Crystal & Space group & observed & Theory & Remark & Result \\
\hline
Ba$_2$TbNbO$_6$ & #87 & - & DFT-r2SCAN & - & max. phonon frequency 797 1/cm; first moment of the normalized phonon density of states 273 1/cm; Debye temperature Θ$_D$ based on the mean phonon frequency ⟨ω⟩ 525 K; maximum phonon gap 133 1/cm; zero-point energy correction 50.8 meV/atom; c$_V$(298 K) 0.336 kJ/(kg K) \\
K$_2$LiInAs$_2$ & #64 & - & r²SCAN+rVV10 & - & max. phonon frequency 326 1/cm; first moment of the normalized phonon density of states 150 1/cm; Debye temperature Θ$_D$ based on the mean phonon frequency ⟨ω⟩ 288 K; maximum phonon gap 48 1/cm; zero-point energy correction 27.9 meV/atom; c$_V$(298 K) 0.406 kJ/(kg K) \\
Li(O2)4 & P2/m & - & r²SCAN+rVV10 & may be too low, without LO-TO splitting & max. phonon frequency 1578 1/cm \\
LaMnSbO & #129 & - & DFT-r2SCAN & - & max. phonon frequency 493 1/cm; highest zone-center longitudinal optical phonon frequency 485 1/cm; first moment of the normalized phonon density of states 186 1/cm; Debye temperature Θ$_D$ based on the mean phonon frequency ⟨ω⟩ 356 K; maximum phonon gap 15 1/cm; zero-point energy correction 34.5 meV/atom \\
SnH5C2PO3 & Cc & - & r²SCAN+rVV10 & - & max. phonon frequency 3101 1/cm; first moment of the normalized phonon density of states 984 1/cm; Debye temperature Θ$_D$ based on the mean phonon frequency ⟨ω⟩ 1887 K; maximum phonon gap 1500 1/cm; zero-point energy correction 182.9 meV/atom; c$_V$(298 K) 0.619 kJ/(kg K) \\
CdZnSeS & P3m1 & - & DFT-r2SCAN & - & max. phonon frequency 330 1/cm; highest zone-center longitudinal optical phonon frequency 330 1/cm; first moment of the normalized phonon density of states 164 1/cm; Debye temperature Θ$_D$ based on the mean phonon frequency ⟨ω⟩ 314 K; maximum phonon gap 36 1/cm; zero-point energy correction 30.4 meV/atom \\
SrY2O4 & Fd-3m & SrY2O4 (Pnma): Debye temperature 471 K (ceramic, from elastic constants, ultrasonic pulse-echo) & DFT-r2SCAN & - & max. phonon frequency 569 1/cm; highest zone-center longitudinal optical phonon frequency 569 1/cm; first moment of the normalized phonon density of states 294 1/cm; Debye temperature Θ$_D$ based on the mean phonon frequency ⟨ω⟩ 563 K; maximum phonon gap 53 1/cm; zero-point energy correction 54.6 meV/atom \\
Ca$_2$Ta$_2$O$_7$ & #227 & - & DFT-r2SCAN & - & max. phonon frequency 918 1/cm; first moment of the normalized phonon density of states 340 1/cm; Debye temperature Θ$_D$ based on the mean phonon frequency ⟨ω⟩ 653 K; maximum phonon gap 114 1/cm; zero-point energy correction 63.3 meV/atom; c$_V$(298 K) 0.387 kJ/(kg K) \\